Relaxed structures from a DFT study of interstitial H near the interface of amorphous SiO2 on β-Ga2O3(010)

They can include metastable forms and reference structures, such as a clean host or a free molecule. Learned potentials proposed many of the starting structures, and made any amorphous part.

A periodic cell (Ga128HO352Si80, net moment 1 μB), relaxed in HSE06:
561
Lattice="9.5114 11.2917 0 -14.9839 11.2917 0 0 0 24.9266" pbc="T T T"
H -10.175 14.757 0.007
O -1.508 14.415 0.125
O 1.165 3.115 0.173
O -3.507 5.132 0.329
O -6.219 16.458 0.336
O -2.311 2.726 0.435
Ga -5.519 5.088 0.524
Ga -2.494 6.744 0.508
O -4.611 10.516 0.533
O 7.621 10.5 0.503
O -5.036 14.04 0.457
Ga -8.251 16.416 0.458
Ga -5.176 18.048 0.471
Ga 0.098 4.519 0.616
Ga -2.507 15.846 0.591
Ga 1.382 12.176 0.685
O -9.767 15.387 0.719
O -7.65 7.064 0.792
O 4.769 7.088 0.773
O -3.862 8.084 0.79
O -8.27 9.662 0.802
O 4.024 9.655 0.78
Ga -10.856 12.181 0.765
O -8.861 12.682 0.837
O 3.378 12.653 0.828
O 2.485 15.509 0.778
O -6.559 19.367 0.762
Ga 2.766 6.349 0.922
O -1.603 17.413 0.879
O -11.633 8.842 0.986
O 0.424 8.8 0.961
Ga -6.659 10.372 1.01
Ga 5.604 10.402 0.999
Ga -14.401 11.238 1.008
Ga -2.157 11.231 1.027
O -12.762 11.983 1.019
O -0.52 11.966 1.026
O 0.896 6.048 1.086
Ga 0.159 17.7 1.224
O -4.212 18.128 2.044
O -1.591 6.833 2.098
O -0.795 4.091 2.225
Ga 0.384 7.47 2.211
Ga -9.344 9.547 2.231
Ga 2.921 9.506 2.187
O -2.252 9.809 2.208
O -3.441 15.436 2.184
O -8.145 17.096 2.217
Ga -2.306 18.77 2.202
O -4.956 21.095 2.178
O -0.001 1.183 2.318
O -5.322 5.892 2.279
O 1.813 10.941 2.346
O -2.731 12.487 2.324
O -11.212 13.45 2.337
Ga 1.717 15.119 2.307
Ga -10.606 15.175 2.344
Ga -2.539 3.388 2.426
O 3.154 5.197 2.416
Ga -6.575 7.211 2.403
Ga 5.666 7.238 2.365
O 2.421 7.696 2.402
O -5.919 8.946 2.364
O 6.372 8.961 2.369
O -10.437 10.992 2.372
Ga -7.88 12.829 2.434
Ga 4.35 12.82 2.409
O 1.052 13.41 2.378
O -7.139 14.512 2.382
O 5.078 14.518 2.385
Ga -5.219 14.709 2.401
O -9.803 7.719 2.51
Ga -3.983 9.083 2.505
O -6.626 11.487 2.521
O 5.642 11.506 2.512
Ga -13.118 13.087 2.467
Ga -0.84 13.06 2.485
O 0.42 16.43 2.515
Ga -6.7 20.388 2.481
Ga 0.261 4.331 3.746
Ga -2.414 6.563 3.735
Ga -1.088 9.934 3.715
Ga -7.74 15.859 3.741
O -5.736 16.134 3.708
Ga -5.082 17.871 3.692
Ga -3.818 21.244 3.708
Ga -1.019 0.903 3.795
O 1.523 2.994 3.839
Ga -5.025 4.575 3.775
O -3.039 4.814 3.779
O 0.029 8.506 3.788
O 3.965 9.638 3.815
O -8.299 9.655 3.842
Ga -3.746 12.186 3.794
O -4.953 13.564 3.834
Ga -2.443 15.605 3.751
O -1.859 17.359 3.844
O -6.365 19.179 3.835
O -2.692 19.814 3.775
O -2.259 2.242 3.86
O 0.867 6.059 3.897
Ga 2.863 6.378 3.898
O -7.516 6.944 3.929
O 4.743 6.947 3.896
O -3.682 7.894 3.881
Ga 5.784 10.213 3.934
O -4.433 10.448 3.879
O 7.846 10.445 3.874
O -12.7 11.709 3.883
O -0.455 11.688 3.895
Ga -10.68 11.979 3.923
Ga 1.577 11.953 3.877
O -8.869 12.614 3.944
O 3.381 12.604 3.932
O -1.198 14.267 3.855
O -9.573 15.279 3.858
O 2.668 15.289 3.894
Ga -6.472 10.219 3.958
Ga 0.142 17.625 4.016
O -0.041 1.099 5.347
O -0.707 4.042 5.291
O -1.477 6.733 5.31
Ga 0.369 7.341 5.344
Ga 2.986 9.391 5.339
O -2.059 9.717 5.304
O -2.779 12.386 5.35
Ga -13.202 13.019 5.345
O -7.22 14.49 5.337
O -3.428 15.348 5.286
O -7.974 16.992 5.312
O -4.184 18.026 5.289
Ga -2.361 18.652 5.345
O -4.78 21.009 5.293
Ga -2.54 3.447 5.367
O 3.172 5.142 5.392
O -5.248 5.705 5.357
Ga -6.475 7.058 5.448
Ga 5.773 7.055 5.409
O -9.893 7.634 5.414
O 2.361 7.636 5.385
O -5.913 8.848 5.387
O 6.358 8.84 5.365
Ga -3.898 9.108 5.399
Ga -9.27 9.394 5.369
O -10.51 10.747 5.414
O 1.746 10.742 5.396
Ga 4.397 12.737 5.446
Ga -0.944 12.996 5.356
O -11.222 13.292 5.369
O 1.03 13.271 5.386
O 5.005 14.485 5.367
Ga -5.254 14.734 5.359
Ga 1.659 15.036 5.428
Ga -10.593 15.065 5.406
Ga -6.625 20.4 5.373
O -6.656 11.363 5.468
O 5.597 11.352 5.45
Ga -7.851 12.75 5.458
O 0.423 16.406 5.46
O -2.282 2.197 6.821
O 1.546 2.887 6.828
Ga 0.318 4.247 6.798
O -3.029 4.725 6.828
Ga -2.475 6.501 6.841
O -3.676 7.891 6.848
O -5.007 13.49 6.813
O -1.193 14.166 6.835
Ga -2.408 15.533 6.804
Ga -7.755 15.788 6.841
O -5.754 16.021 6.798
Ga -5.199 17.795 6.817
O -6.394 19.185 6.822
Ga -3.792 21.167 6.848
Ga -1.05 0.858 6.861
Ga -5.031 4.484 6.87
O 0.901 5.996 6.887
Ga 2.919 6.275 6.927
O 4.79 6.852 6.941
O 0.115 8.468 6.898
O -8.299 9.557 6.926
O 3.956 9.553 6.905
Ga -1.058 9.864 6.853
Ga -6.446 10.121 6.925
Ga 5.806 10.117 6.907
O -4.416 10.397 6.886
O 7.84 10.397 6.873
O -0.442 11.642 6.897
O -12.689 11.653 6.892
Ga -10.719 11.907 6.943
Ga 1.534 11.897 6.92
Ga -3.78 12.144 6.865
O -8.904 12.495 6.94
O 3.347 12.489 6.934
O -1.834 17.287 6.89
O -2.617 19.769 6.899
O -7.471 6.857 6.973
O -9.601 15.205 6.952
O 2.632 15.205 6.984
Ga 0.18 17.555 6.989
Ga -2.506 3.326 8.323
O -0.674 3.948 8.306
Ga -13.206 12.976 8.288
Ga -0.953 12.966 8.295
O -7.238 14.367 8.313
O 4.999 14.368 8.334
Ga -5.236 14.613 8.318
O -3.409 15.241 8.306
Ga -6.647 20.369 8.332
O -0.016 0.983 8.379
O 3.155 5.078 8.431
O -5.156 5.67 8.392
O -1.497 6.629 8.398
Ga 0.356 7.229 8.422
O -9.908 7.579 8.425
O 2.348 7.58 8.403
O -5.926 8.812 8.406
O 6.329 8.81 8.386
Ga -3.912 9.075 8.353
Ga 2.948 9.343 8.441
O -2.058 9.624 8.388
O -6.688 11.324 8.43
O 5.563 11.322 8.416
O -2.751 12.269 8.384
O -7.88 16.964 8.364
O -4.231 17.919 8.38
Ga -2.386 18.523 8.427
O -4.792 20.92 8.379
Ga -6.426 6.997 8.511
Ga 5.826 6.996 8.48
Ga -9.305 9.342 8.463
O -10.524 10.723 8.493
O 1.729 10.723 8.482
Ga -7.937 12.66 8.491
Ga 4.31 12.655 8.485
O -11.228 13.271 8.465
O 1.017 13.268 8.476
O 0.408 16.36 8.476
Ga -10.54 15.065 8.585
Ga 1.702 15.056 8.616
O -5.662 15.847 9.74
O -6.466 19.086 9.747
O -2.152 2.088 9.828
O 1.435 2.749 9.81
Ga 0.28 4.167 9.837
O -2.928 4.555 9.754
O -3.733 7.791 9.766
O -4.883 13.379 9.826
O -1.306 14.037 9.814
Ga -2.458 15.455 9.842
Ga -4.885 4.351 9.879
O 0.898 5.882 9.912
Ga 2.894 6.281 9.94
Ga -2.538 6.377 9.894
Ga -1.079 9.688 9.945
Ga -6.46 10.128 9.867
Ga 5.789 10.127 9.852
O -4.435 10.35 9.869
O 7.813 10.35 9.855
Ga -3.712 12.021 9.938
Ga 8.529 12.023 9.931
Ga -7.615 15.644 9.859
O -1.849 17.174 9.926
Ga -5.274 17.671 9.875
Ga -3.822 20.985 9.941
O -7.467 6.869 10
O 4.79 6.869 9.973
O -0.06 8.211 10.016
O -8.314 9.592 9.984
O 3.937 9.592 9.967
O -12.717 11.464 9.973
O -0.465 11.461 9.976
Ga -10.791 11.966 9.98
Ga 1.46 11.964 9.974
O -8.971 12.484 10.012
O 3.278 12.482 10.01
O -9.457 15.397 10.046
Ga 0.149 17.567 9.98
O -2.81 19.502 10.017
O 2.783 15.396 10.077
O -7.12 14.371 11.209
O 5.126 14.374 11.225
Ga -2.518 3.18 11.298
O 3.492 5.039 11.31
O -9.876 7.54 11.325
O 2.389 7.537 11.305
Ga -4.122 8.74 11.306
Ga -13.226 12.91 11.26
Ga -0.973 12.911 11.264
Ga -5.254 14.467 11.297
O 0.75 16.335 11.348
Ga -9.678 17.026 11.342
Ga -6.86 20.032 11.289
O -0.644 3.808 11.421
Ga -6.944 5.733 11.367
O -5.014 5.703 11.393
O -2.347 9.569 11.389
O -11.388 13.147 11.408
O 0.862 13.149 11.413
O -3.384 15.095 11.425
O -7.746 16.992 11.375
O -5.09 20.866 11.383
O -5.939 9.159 11.506
O 6.309 9.16 11.493
O -6.837 11.407 11.491
O 5.412 11.408 11.482
O 0.054 0.807 11.589
Ga 0.598 7.142 11.636
Ga -9.187 9.19 11.587
Ga 3.067 9.19 11.572
O -2.674 12.095 11.593
Ga -8.003 12.841 11.561
Ga 4.244 12.841 11.56
Ga -2.159 18.431 11.643
O -2.401 6.154 11.698
O -5.133 17.449 11.679
O -10.642 10.358 11.817
O 1.614 10.357 11.82
Ga -11.541 14.793 12.175
Ga 0.712 14.787 12.197
O 1.64 3.141 12.54
Si -3.835 6.23 12.477
Si -2.252 10.752 12.493
O -1.098 14.432 12.547
Si -6.568 17.521 12.459
Si -4.998 22.047 12.49
Si -6.691 10.168 12.578
Si 5.559 10.169 12.567
O 0.607 5.661 12.75
O -0.046 8.475 12.712
O -2.801 19.771 12.711
Si 0.299 4.116 12.769
O -4.118 7.76 12.832
Si -2.44 15.404 12.775
O -2.141 16.951 12.76
O -6.854 19.049 12.814
O -2.426 2.316 12.896
O -0.71 11.046 12.87
O -12.967 11.051 12.864
O -5.165 13.602 12.895
O -8.093 9.547 12.98
O 4.159 9.543 12.969
Si -11.721 9.927 12.978
Si 0.54 9.924 12.985
O -9.076 12.846 12.989
O 3.175 12.85 12.99
O 5.084 6.25 13.101
O -7.16 6.254 13.124
O -3.215 10.434 13.703
O -10.392 15.043 13.714
O 1.864 15.044 13.734
O -5.955 21.724 13.703
O -3.751 5.288 13.778
O -5.814 10.65 13.818
O 6.433 10.65 13.81
O -6.477 16.576 13.759
O -0.383 3.466 14.074
O -3.123 14.752 14.077
Si -9.252 13.843 14.193
Si 3.001 13.836 14.203
Si -1.718 2.566 14.302
Si -4.459 13.852 14.303
Si -10.438 16.685 14.308
Si 1.815 16.687 14.331
O -11.214 9.977 14.512
O 1.042 9.975 14.52
O -7.902 14.578 14.573
O 4.348 14.572 14.596
Si -4.461 10.877 14.655
Si 7.781 10.881 14.654
O 3.007 5.548 14.806
O 0.27 16.829 14.816
O -1.446 1.129 15.017
Si -3.953 4.265 14.999
O -4.186 12.418 15.022
Si -6.69 15.559 14.983
O -2.646 3.406 15.314
O -5.39 14.695 15.31
O -9.902 13.119 15.454
O 2.345 13.101 15.453
O -6.714 5.463 15.581
O 1.294 7.495 15.612
O -9.457 16.729 15.558
O -1.452 18.787 15.61
Si -11.013 9.114 15.858
Si 1.241 9.112 15.869
O -4.561 9.934 15.943
O 7.673 9.948 15.948
Si 2.341 6.335 16.074
Si -0.407 17.623 16.074
O -4.302 5.009 16.378
O -7.043 16.31 16.359
O -7.963 18.721 16.37
O -5.19 7.426 16.456
O -7.081 9.24 16.524
O -9.601 9.561 16.496
O 2.65 9.557 16.514
O 5.174 9.271 16.625
Si -8.354 17.197 16.638
Si -5.607 5.899 16.673
O -8.66 7.113 16.738
O 3.603 7.117 16.741
Si 6.739 8.946 16.798
Si -5.52 8.956 16.792
O -12.124 9.492 16.971
O 0.123 9.474 16.979
Si -10.336 13.317 16.981
Si 1.903 13.294 16.978
O 1.656 5.27 17.112
O -11.854 12.792 17.084
O 0.38 12.777 17.067
O -1.091 16.567 17.121
Si -8.439 8.667 17.15
Si 3.803 8.666 17.191
O -10.265 14.875 17.417
O 1.988 14.852 17.417
O -9.38 12.494 17.991
O 2.846 12.457 17.987
O -6.126 5.593 18.178
O -8.865 16.916 18.152
O 0.829 1.877 18.322
O -1.915 13.168 18.318
O -1.703 2.085 18.363
O 7.027 9.057 18.364
O -5.341 9.167 18.362
O -4.433 13.418 18.39
O 8.831 10.934 18.466
O -3.449 10.954 18.488
Si -12.633 12.697 18.492
Si -0.395 12.681 18.477
O -6.982 13.316 18.531
O 5.256 13.25 18.511
Si 1.101 5.471 18.646
Si -12.264 9.689 18.573
Si -0.041 9.671 18.58
O -0.506 5.352 18.732
Si 2.563 15.615 18.741
Si -9.692 15.655 18.73
Si -1.613 16.768 18.666
O 3.681 8.636 18.808
O -8.529 8.658 18.771
O -3.223 16.686 18.77
Si -0.489 1.187 18.913
Si -3.231 12.497 18.931
O 1.579 6.968 18.96
O -1.203 8.657 19.019
O -12.687 11.179 18.984
O -0.47 11.165 18.968
O -1.103 18.255 18.984
O -3.902 19.96 19.028
Si -2.965 2.628 19.203
Si 3.799 13.012 19.175
Si -8.44 13.066 19.18
Si -5.687 13.968 19.234
O -2.837 4.231 19.298
O -5.549 15.569 19.349
O 1.301 9.44 19.447
O -10.909 9.453 19.417
Si -4.416 9.978 19.366
Si 7.879 9.956 19.36
O 0.382 13.616 19.53
Si -9.864 8.239 19.597
Si 2.338 8.217 19.623
O -11.866 13.637 19.552
O 3.382 14.523 19.607
O -8.876 14.571 19.611
O -10.868 16.122 19.722
O 1.392 16.082 19.74
O 1.628 4.457 19.804
Si -1.687 5.231 19.834
O -1.096 15.735 19.809
Si -4.394 16.566 19.879
O -2.429 6.628 20.062
O -5.126 17.965 20.129
Si -2.153 8.193 20.219
O -3.57 8.924 20.214
Si 3.011 3.782 20.302
O 6.932 10.822 20.335
Si 0.279 15.035 20.31
Si -4.829 19.529 20.257
O -6.237 20.274 20.281
O -5.313 10.838 20.391
O 3.722 12.001 20.417
O -8.517 12.059 20.428
O -0.561 1.146 20.547
O -3.296 12.461 20.566
O 6.558 13.384 20.731
O -5.686 13.413 20.756
O 2.64 7.827 21.139
O -9.547 7.892 21.123
Si -4.783 12.148 21.209
Si 7.459 12.117 21.18
O -1.021 4.815 21.266
O -3.72 16.15 21.308
O -1.472 8.561 21.629
O -4.108 19.923 21.645
Si 3.019 11.669 21.844
O 1.508 12.227 21.832
Si -9.192 11.729 21.863
O -10.697 12.305 21.892
O 0.499 14.695 21.874
O -11.737 14.758 21.875
O 3.219 10.105 22.159
O -8.982 10.165 22.181
Si -9.34 8.632 22.533
Si 2.881 8.574 22.549
Si -1.156 4.178 22.727
O 7.365 11.857 22.72
O -0.221 2.862 22.823
O -4.896 11.904 22.751
Si 0.71 13.299 22.774
Si -11.507 13.394 22.793
O -2.976 14.17 22.85
Si -3.873 15.504 22.761
O -2.732 3.773 22.925
O -5.456 15.119 22.948
O 3.813 12.51 22.969
O -8.39 12.563 22.987
O -0.817 12.749 22.97
O -12.998 12.803 23.052
O -8.132 7.771 23.23
O 4.141 7.766 23.201
Si -1.882 8.709 23.167
Si -4.553 20.037 23.177
O -10.671 8.5 23.436
O -3.424 9.304 23.365
O -6.083 20.629 23.372
O 1.549 8.425 23.456
O -4.574 18.59 23.834
Si 0.769 2.131 23.874
O -1.907 7.282 23.863
O -0.844 9.718 23.87
Si -1.956 13.412 23.856
O -8.64 17.461 23.935
O -3.54 21.027 23.947
O -0.894 4.979 24.101
O -5.868 6.276 24.058
O -3.604 16.293 24.149
Si -6.938 7.441 24.234
Si 5.345 7.411 24.191
O 6.317 8.756 24.178
O 1.346 13.488 24.212
O -10.836 13.649 24.24
O -6.017 8.824 24.312
Si -3.233 3.731 24.437
O -10.7 10.868 24.446
Ga 7.467 12.256 24.447
Si 4.282 12.873 24.423
O -7.475 14.481 24.439
O 4.756 14.453 24.402
O -0.138 0.882 24.498
Si 0.695 9.431 24.452
Si -11.491 9.493 24.462
O 1.539 10.766 24.467
O -2.871 12.19 24.521
Ga -4.759 12.259 24.482
Si -7.923 12.883 24.451
Si -5.945 15.053 24.46
Si -7.141 20.4 24.541
Si -4.436 9.116 24.579
O -6.619 11.968 24.812
O 5.611 11.965 24.773
